DFT results

Crystal & Space group & System & Functional & Remark & Result \\
\hline
wurtzite GaN & - & B$_{\mathrm{Ga}}$-v$_{\mathrm{Ga}}$ associate, charge 0, spin 3/2, about C1 symmetry, nucleus: B with 4 N at 1.60 to 1.66 Å, part of the defect, 1.6 Å from the atom with the most spin & DD-PBE0 on HSE06 geometries & - & isotropic ¹¹B hyperfine coupling a -7.15 MHz; axial ¹¹B hyperfine coupling b (A∥ = a + 2b) 0.93 MHz; quadrupole coupling eQVzz/h of ¹¹B -0.22 MHz; net spin on the atom (in its Voronoi cell) -0.011 electrons \\
α-quartz SiO2 & P3221 & Al on Si's site next to B on Si's site, charge -1, spin 1/2, about C1 symmetry, nucleus: B with 4 O at 1.43 to 1.53 Å, part of the defect, 1.53 Å from the atom with the most spin & r2SCAN on HSE06 geometries & HSE06, which gave the structure, may spread the hole too far; in a test radical the isotropic part was over 25% off the all-electron value & isotropic ¹¹B hyperfine coupling a -18.3 MHz; axial ¹¹B hyperfine coupling b (A∥ = a + 2b) 2.73 MHz \\